crystal & symmetry & system & method & work function φ [eV] \\
\hline
titanium monosilicide (TiSi) & - & thin (100)-oriented layer, ~10 Å thick, outermost Si replaced by Al & DFT-PBEsol & 3.38 \\
hafnium monosilicide (HfSi) & P6$_3$/mmc, No. 194 & (10-10) surface, 15.9 Å thick film & MS2 & 4.45 \\